First-principles data

Crystal  Space group  Functional  Remark  Formation energy referenced to the P-6m2 phases of Cs2Mg2Br3I3 and Rb2Mg2Br3I3 [meV/atom]
Mg2RbCsBr3I3  P-6m2  PBE  doubtful: it includes the strain energy of another functional's geometry  0.912